{"compound": "α-Al2O3", "space_group": "R-3c", "system": "As on O's site, charge +1, atom: Al with 4 O at 1.73 to 2.21 Å and 1 As at 2.21 Å, 2.2 Å from the defect", "method": "r2SCAN", "ground-state Bader charge of Al [e]": 2.42, "defect-induced change in the Bader charge on aluminum [e]": -0.09}
{"compound": "the reaction Ru(tmm)* → Ru(CH2C(CH)CH2)* + H* on Ru(0001) precovered with 11.8 O per nm²", "system": "1.02 nm² cell, tmm: trimethylenemethane", "method": "optB88-vdW//rev-vdW-DF2", "remark": "the same calculation in rev-vdW-DF2 missed its lab check on clean surfaces' barriers; the layer rearranges into a higher form than its reference, and a lower one may exist", "activation barrier relative to the adsorbed reactant [eV]": 1.81, "reverse reaction barrier with respect to separately adsorbed products [eV]": 0.66}
{"compound": "O vacancy with added H near the interface of orthorhombic Hf0.5Zr0.5O2(100) on amorphous SiO2", "system": "0.3 Å into the orthorhombic Hf0.5Zr0.5O2 from interface 1", "method": "HSE06", "remark": "one site in one model; the passivant doesn't stay bonded at the defect; includes a wider rearrangement of the stack; its depth differs with its charge; this method missed its lab check", "ε(+3/+1) − E_VBM (orthorhombic Hf₀.₅Zr₀.₅O₂) [eV]": 3.54}
{"compound": "single gas-phase pair of neutral F and Re atoms", "system": "lowest electronic state found, spin-unrestricted", "method": "scalar-relativistic r2SCAN", "twice the total spin projection (2S_z) at 0.5 Å": 2, "twice the total spin projection (2S_z) at 0.6 Å": 2, "twice the total spin projection (2S_z) at 0.7 Å": 0.00, "twice the total spin projection (2S_z) at 0.8 Å": 0.00, "twice the total spin projection (2S_z) at 0.9 Å": 0.00, "twice the total spin projection (2S_z) at 1 Å": 0.00}
{"compound": "gaseous CH3Br", "system": "name: bromomethane", "method": "ωB97M-V//ωB97X-D3(BJ)", "Br 4p contribution to the orbital occupied by the extra electron in the fragmented anion [%]": 98, "RMS radius of the excess-electron orbital in the fragmented anion [angstrom]": 1.4}
{"compound": "amorphous In₂O₃", "system": "O atom (bonded to 3 In at 2.06 to 2.21 Å), defect-free, quenched sample 4", "method": "LAK on r2SCAN geometries", "remark": "such values missed their lab check; a learned potential made the glass", "¹⁷O NMR quadrupolar coupling parameter C_Q [MHz]": 4.28}
{"compound": "otherwise H-covered 4H-SiC(000-1) with bilayer steps", "system": "reaction CH3Cl(g) → CH3* + Cl* (dissociative adsorption; CH3 goes to the C atom and Cl to the Si atom) at an atom of a step's edge and a top atom bonded to it (bare Si and bare C), 2.62 nm² cell", "method": "RPBE//r2SCAN+rVV10", "remark": "not checked against measurements", "adsorption energy prior to reaction, negative for binding [eV]": 0.08, "reaction energy relative to the separated reactants [eV]": -3.03}
{"compound": "Y-doped tetragonal (P42/nmc) HfO₂ with Y on 6.25% of cation sites and compensating vacancies on 1.56% of O sites", "system": "clamped to the polar phase's (001) plane at -1% biaxial strain, in its own lowest orientation, one quasi-random Hf30Y2O63 cell", "method": "r2SCAN+rVV10", "remark": "this method missed its lab check; functionals disagree widely", "direction-averaged clamped-strain static permittivity": 57.7, "static permittivity normal to the film at fixed strain, with its fourfold axis in the film's plane": 78.0, "smallest principal component of the clamped static dielectric tensor": 19.3, "intermediate principal low-frequency dielectric constant at constant strain, ionic plus electronic": 50.7, "largest eigenvalue of the static dielectric tensor at fixed strain": 103.0}